DFT results

At the vdW-DF-cx level, cubic AlF3 shows an electron effective mass m* of 0.56 m0. At the GGA-PBE level, In5P4As (Imm2) (remark: doubtful: the gap is so narrow that the bands may be inverted) shows an electron effective mass m* of 0.02 m0. At the GGA-PBE level, GeSiN2O (Cm) (-1% uniaxial strain along [100]) shows an electron effective mass m* of 0.45 m0. At the DFT-LDA level, an atomically thin sheet of MgP2S6Sn (strained +1.6% along both in-plane axes) shows an electron effective mass m* of 0.71 m0. According to GGA-PBEsol, Ga2InP3 (P3m1) (8 GPa) has an electron effective mass m* of 0.34 m0. At the PW91 level, AlGa2N3 (P3m1) (9 GPa) shows an electron effective mass m* of 0.25 m0. At the GGA-PBEsol level, Al3La2O9Y (P4/mmm) ((001) plane strained biaxially by -0.75%) shows an electron effective mass m* of 0.49 m0. According to optB88-vdW, O4SiTi (I-4) (remark: doubtful: it relaxed to a cell whose proportions differ from the given one's by over 8%) has an electron effective mass m* of 3.04 m0.